DFT results

formula; system; theory; remark; result
CoCp2 adsorbed on bare bixbyite Y2O3(111); coverage 0.52 per nm², intact; HSE06-D3//r2SCAN+rVV10; "not checked against measurements; partly dissociated, with a bond stretched by over 18%"; binding energy to the surface (negative if bound) -1.57 eV
SiHCl3 adsorbed on Ru/Si-terminated CsCl-type RuSi(110) precovered with 6.2 CO per nm²; 0.97 nm² surface supercell; r2SCAN+rVV10//rev-vdW-DF2; the same calculation in rev-vdW-DF2 missed its lab check on clean surfaces; ΔE_ads (negative for stable adsorption) -0.65 eV
CH3CH2OH on Mo(110) with 1.7 preadsorbed C6H6 per nm²; 1.75 nm² surface supercell; rev-vdW-DF2; this method missed its lab check on clean surfaces; ΔE_ads (negative for stable adsorption) -0.75 eV
H2 adsorbed on Al-terminated θ-CuAl2(001) precovered with 6.8 I per nm²; 1.46 nm² cell; r2SCAN+rVV10//rev-vdW-DF2; the same calculation in rev-vdW-DF2 missed its lab check on clean surfaces; "ΔE_ads (negative for stable adsorption) -0.05 eV; adsorption energy difference from the bare surface (positive if weaker) 0.00 eV"
AlCpI2 adsorbed on Al-terminated Ni2Al3(10-11); -; rev-vdW-DF2; "this method missed its lab check; an adsorbate's ring lies on the surface, and has nearly left its metal; some starts fell apart, so it may be short-lived"; "ΔE_ads (negative for stable adsorption) -2.82 eV; E_form using solid Al and CH4, HI and H2 gases as references 1.06 eV"
SiH2Cl2 adsorbed on Si-terminated C54-TiSi2(111) precovered with 3.9 (Cp) per nm²; 1.82 nm² surface supercell; optB88-vdW//rev-vdW-DF2; "the same calculation in rev-vdW-DF2 missed its lab check on clean surfaces; the layer has a lower arrangement that the search missed"; ΔE_ads (negative for stable adsorption) -0.48 eV
TiI4 adsorbed on the clean m-HfO2(-111) surface; molecularly adsorbed at 0.76 per nm²; RPBE-D3//r2SCAN+rVV10; "not checked against measurements; at best metastable, as a reacted form is lower in r2SCAN+rVV10"; binding energy to the surface (negative if bound) -2.55 eV
C2H6 on GaN(0001) where each top Ga atom carries either NH2 (three in four) or NH3 (one in four); molecularly adsorbed at 0.95 per nm²; rev-vdW-DF2//r2SCAN+rVV10; "not checked against measurements; the slab has an unscreened polarization field"; binding energy to the surface (negative if bound) -0.18 eV
NiCp(NO) adsorbed on Si-terminated NiSi2(111) precovered with 5.2 CH3 per nm²; 1.15 nm² surface supercell; rev-vdW-DF2; this method missed its lab check on clean surfaces; "ΔE_ads (negative for stable adsorption) -1.00 eV; adsorption energy difference from the bare surface (positive if weaker) 0.54 eV"
CO adsorbed on the α-quartz SiO2(0001) surface bearing 9.7 F atoms per nm²; molecularly adsorbed at 0.70 per nm²; HSE06-D3//r2SCAN+rVV10; not checked against measurements; binding energy to the surface (negative if bound) -0.15 eV
Zr(NEtMe)4 adsorbed on bare β-Si3N4(0001); molecularly adsorbed at 0.67 per nm²; r2SCAN+rVV10; "not checked against measurements; partly dissociated, with a bond stretched by over 18%; the surface is metastable, as it has a lower form"; binding energy to the surface (negative if bound) -8.33 eV
AlClI2 adsorbed on Al/Cu-terminated η2-CuAl(001) (axes b < c < a); -; r2SCAN+rVV10//rev-vdW-DF2; the same calculation in rev-vdW-DF2 missed its lab check; "ΔE_ads (negative for stable adsorption) -2.53 eV; E_form using solid Al and HCl, HI and H2 gases as references -5.45 eV"
SiH3(NMe2) adsorbed on AlN(10-10), with one NH2 on each top Al and one H on each top N; coverage 1.08 per nm², intact; rev-vdW-DF2//r2SCAN+rVV10; not checked against measurements; binding energy to the surface (negative if bound) -0.37 eV
ZnEt2 adsorbed on fluorinated α-Al2O3(0001), with 5.1 terminal F and 5.1 bridging F per nm²; coverage 0.73 per nm², intact; HSE06-D3//r2SCAN+rVV10; "not checked against measurements; at best metastable, as a reacted form is lower in r2SCAN+rVV10; a bond of the surface opens"; binding energy to the surface (negative if bound) -0.78 eV
MoF6 adsorbed on Si-terminated Mo3Si(110) precovered with 5.2 I per nm²; 1.35 nm² surface supercell; optB88-vdW//rev-vdW-DF2; the same calculation in rev-vdW-DF2 missed its lab check on clean surfaces; "ΔE_ads (negative for stable adsorption) -1.88 eV; adsorption energy difference from the bare surface (positive if weaker) 0.34 eV"
CO over fluorinated m-ZrO2(001) (7.5 F_br per nm²); molecularly adsorbed at 0.93 per nm²; RPBE-D3//r2SCAN+rVV10; not checked against measurements; binding energy to the surface (negative if bound) -0.37 eV